First-principles data

According to r2SCAN meta-GGA, Ge<sub>P</sub> in InAlP<sub>2</sub> (#115) has a Bader charge on Ge for defect charge state q = +1 of -1.09 e, a Bader charge on Ge for defect charge state q = 0 of -1.28 e and a Bader charge on Ge for defect charge state q = -1 of -1.45 e.
At the r2SCAN+rVV10 level, a top Ge atom (originally bonded to 5 O) carrying 2 hfac (the surface has 2 H on its O atoms) on (110) face of rutile GeO<sub>2</sub> without adsorbates (periodic surface cell, 1.43 nm² in area) (remark: a state may be metastable; sensitive to the slab's thickness) shows a QTAIM charge of the Ge atom of 2.60 e, a total ligand charge from Bader analysis of -1.35 e, a displacement of the Ge atom away from the surface of 1.78 angstrom, a minimum Ge-surface bond length of 1.86 angstrom and a residual coordination number of the Ge atom to the surface of 3.